Simulation summary

* Zr3TaC2N2 (R-3m), (11-20) surface, 4.8 Å film: PBEsol DOS within ~0.2 eV of EF 0.505 states/eV per atom
* Sc2Zr2N3 (C2/m), (001) surface, 16.3 Å film: SOGGA DOS within ~0.2 eV of EF 0.521 states/eV per atom
* Ta3MoAs3P (Cm), (010) surface, 6.7 Å film: r²SCAN DOS within ~0.2 eV of EF 0.571 states/eV per atom
* intermetallic TaNb5Mo6 (Immm), (001) face, 13.5 Å film: HSE06 DOS within ~0.2 eV of EF 0.721 states/eV per atom
* intermetallic Ti3MoPt (Cmcm), (010) face, 7.9 Å film: HSE06 DOS within ~0.2 eV of EF 0.749 states/eV per atom
* IrCo (P-3m1), (10-11) surface, 4.4 Å film: PBEsol DOS within ~0.2 eV of EF 1.590 states/eV per atom, spin polarisation in the vicinity of the Fermi level -33.53 %, maximum local spin moment 1.862 μ_B
* intermetallic Sc2PtSn, (110) film, about 9 Å thick (on the ordered crystal's own axes), with Zr for the outermost Sc: r²SCAN DOS within ~0.2 eV of EF 0.823 states/eV per atom
* NiGe (P6/mmm), (10-10) surface, 14.3 Å film: r²SCAN DOS within ~0.2 eV of EF 0.602 states/eV per atom
* ScHf4Rh5 (P4/mmm), (110) surface, 4.6 Å film: HSE06 DOS within ~0.2 eV of EF 0.530 states/eV per atom
* AsIn3Sb2 (Cmc21), (010) face, 9.3 Å film: WC DOS within ~0.2 eV of EF 0.374 states/eV per atom
* CoGe2 (cobalt germanide) (I4/mcm), (101) face, 5.6 Å film: PBEsol DOS within ~0.2 eV of EF 0.571 states/eV per atom
* intermetallic TiTaW4 (Cmmm), (100) face, 8.9 Å film: HSE06 (remark: doubtful) DOS within ~0.2 eV of EF 0.532 states/eV per atom